Computed values

Crystal	Symmetry	Method	Remark	Result
Cd2TeSe	P3m1	HSE06	-	computed minimum direct band gap 1.07 eV; computed Eg (with SOC) 0.78 eV; computed minimum direct band gap with spin-orbit coupling 0.78 eV
orthorhombic BaErCuTe2Se	Cmcm	HSE06	4f levels left out	computed minimum direct band gap 1.71 eV; computed Eg (with SOC) 1.09 eV; computed minimum direct band gap with spin-orbit coupling 1.58 eV
C13H12ClN3O4	C2/c	r²SCAN+rVV10	-	computed minimum direct band gap 1.90 eV
tetragonal SrCeVO4	I4mm	HSE06	-	computed minimum direct band gap 1.90 eV
monoclinic MnIn2AlSe6	C2/c	HSE06	-	computed minimum direct band gap 0.40 eV
Cs3TeF	Pm-3m	HSE06	-	computed minimum direct band gap 3.16 eV; computed Eg (with SOC) 2.92 eV; computed minimum direct band gap with spin-orbit coupling 2.92 eV
triclinic CdC2O2N2H6I2	P-1	HSE06	-	computed minimum direct band gap 4.08 eV; computed Eg (with SOC) 3.92 eV; computed minimum direct band gap with spin-orbit coupling 4.01 eV
NaPrP2S6	P21/c	HSE06	4f levels left out	computed minimum direct band gap 3.87 eV
orthorhombic Ce4AmO9	Imm2	HSE06	-	computed minimum direct band gap 0.38 eV
monoclinic Na3Rh2NpS6	C2/m	HSE06	-	computed minimum direct band gap 1.31 eV
rhombohedral La2Th5O13	R3m	HSE06	-	computed minimum direct band gap 4.07 eV; computed Eg (with SOC) 3.57 eV; computed minimum direct band gap with spin-orbit coupling 3.97 eV
cubic AgRhF6	Fm-3m	HSE06	-	computed minimum direct band gap 0.82 eV